Simulation summary

formula  space group  system  functional  remark  result  measured
NbO₆ScSr₂  C2/m, monoclinic  -  DSH  -  calculated widest gap near the Fermi level 5.745 eV; calculated gap between filled and empty levels 5.745 eV  -
Ir₅Mo (010) surface  C2/m, monoclinic  7.7 Å film  DFT-HSE06  -  density of states within about 0.2 eV of the Fermi level 0.753 states/eV per atom  -
AgCoCl3  Cmc21  sheet, 1 layer  r2SCAN+D3(BJ)  not the ground state  cleavage energy 0.22 J/m²  -
Ag₄AlZn₅  P4/mmm, tetragonal  -  DFT-HSE06  -  density of states within about 0.2 eV of the Fermi level 0.249 states/eV per atom  -
BaGaPd₂  Pmmn, orthorhombic  neutral Pd vacancy defect (Vac_{Pd}), 32-atom cell, from the pure elements  DFT-r2SCAN  -  defect formation energy 1.29 eV  -
ordered Hf₀.₅Ti₀.₅S₂  Imma, orthorhombic  -  DFT-PBEsol  -  elastic Debye temperature 306.3 K  -
As₃CsMg₄  P4/mmm, tetragonal  neutral Cs vacancy defect (Vac_{Cs}), 32-atom cell, from the pure elements  DFT-r2SCAN  -  defect formation energy 3.38 eV  -
Pt₁₂TaY₃  P4/mmm, tetragonal  neutral Y vacancy defect (Vac_{Y}) (site 2 of 2), 32-atom cell, from the pure elements  r2SCAN+D3(BJ)-ATM  -  defect formation energy 5.76 eV  -
Ag₄Ca₃Mg₇  C2/m, monoclinic  Pb at the Mg position (Pb_{Mg}) (site 4 of 4), 1 in 21  DFT-HSE06  -  substitution energy -0.38 eV  -
Mg4AuCu2Al  C2/m  -  DFT-HSE06  -  calculated band gap 0.00 eV  -
GaSc₂Sn₃ (001) surface  I4₁/amd, tetragonal  7.5 Å film  DFT-HSE06  doubtful: it includes the strain energy of another functional's geometry  surface energy 1.03 J/m²  -
TiAl3-type InPd₃  I4/mmm, tetragonal  Re at the In position (Re_{In}), 1 in 8  DFT-r2SCAN  -  substitution energy 2.99 eV  -
Cl₂LiO₄Sb₃ (110) surface  Amm2, orthorhombic  5.6 Å film  DFT-r2SCAN  doubtful: the cell's symmetry or starting geometry may have kept it from a lower structure  electron affinity 2.90 eV  -
zinc-blende Si₀.₅Ge₀.₅  F4̄3m, cubic  -  HSE12s  -  calculated widest gap near the Fermi level 1.163 eV; calculated gap between filled and empty levels 1.163 eV  Si0.5Ge0.5 (alloy, amorphous): optical gap 1.43 eV (film, hydrogenated a-Si,Ge:H, about 50 at.% Ge, magnetron sputtered, Tauc plot)
CGaV₂ (101̄0) surface  P6₃/mmc, hexagonal  5.0 Å film  rev-vdW-DF2  -  density of states within about 0.2 eV of the Fermi level 0.792 states/eV per atom  -
AsSSbSe₂  Cm, monoclinic  -  rMS-RPBEl  doubtful: it includes the strain energy of another functional's geometry  energy of mixing from Sb2SSe2 and As2SSe2 in the R-3m structure -1.725 meV/atom  -
RhPd4Zn5  P4/mmm  (101) surface, 8.9 Å film  DFT-r2SCAN  -  mean distance to the nearest neighbour 2.544 Å; distance between the film's outermost nuclei 8.120 Å; shortest distance between two atoms 2.475 Å  -
Ga3AlNAs3  Pm  neutral Al-on-Ga antisite (site 3 of 3), 32-atom cell  DFT-HSE06  -  calculated gap between filled and empty levels 0.086 eV  -
lanthanum(III) bromide  -  film with its surfaces parallel to the (0001) planes, about 11 Å thick  DFT-HSE06  -  electron affinity 2.63 eV  -
Fe6Co5Ni  P-3m1  (10-10) surface, 3.4 Å film  DFT-r2SCAN  -  surface energy 2.75 J/m²  -
CuInAl  Ima2  Zn substituting for Al, 25% Zn  DFT-r2SCAN  -  lattice constant a 5.193 Å; lattice constant b 6.504 Å; lattice constant c 6.032 Å; mean distance from the doped site to its 7 nearest neighbours 2.774 Å; change in volume per atom -0.135 %  -
calcium metaniobate (010) surface  C2/m, monoclinic  7.6 Å film  r2SCAN+D3(BJ)-ATM  -  ionization potential 6.87 eV  -
AlBaCu₂  R3̄m, rhombohedral  -  DFT-r2SCAN  -  volume 23.0 Å³ per atom  -
Pd₉Ta₂V  P4/mmm, tetragonal  neutral N at an interstitial site (Nᵢ), 24-atom cell, from the pure elements  DFT-PBEsol  not the ground state  defect formation energy 0.03 eV  -
NiAs-type aluminium phosphide  -  -  vdW-DF3-opt2  -  density of states within about 0.4 eV of the Fermi level 0.184 states/eV per atom  -
Al₃Ba₂Ga₄Mg  C222, orthorhombic  Ge at the Ga position (Ge_{Ga}) (site 3 of 3), 1 in 12  r2SCAN+rVV10+SOC  -  density of states within about 0.4 eV of the Fermi level 0.270 states/eV per atom  -
trizinc diantimonide (100) surface  P1̄, triclinic  12.7 Å film  DFT-PBEsol  -  mean distance to the nearest neighbour 2.581 Å; distance between the film's outermost nuclei 11.54 Å; shortest distance between two atoms 2.484 Å  -
Sc2In2GaN5  Immm  neutral F interstitial, 30-atom cell, from the pure elements  DFT-r2SCAN  -  defect formation energy -0.76 eV  -
CInZr₃  C2/m, monoclinic  -  DFT-r2SCAN  -  lattice constant a 10.80 Å; lattice constant b 4.734 Å; lattice constant c 8.243 Å  -
Ca₂Ir₄NiP₃  P4̄m2, tetragonal  Cu at the Ir position (Cu_{Ir}) (site 3 of 3), 1 in 12  DFT-PBEsol  doubtful: it relaxed to a cell whose proportions differ from the given one's by over 8%  substitution energy 0.28 eV  -
Co₃CuNi  Cm, monoclinic  -  DFT (LDA)  doubtful: it includes the strain energy of another functional's geometry  energy of formation 0.11 eV per atom  -
BiGa₂Ir₄Nb₄Sb  I4̄, tetragonal  -  MS0  -  calculated band gap 0.61 eV  -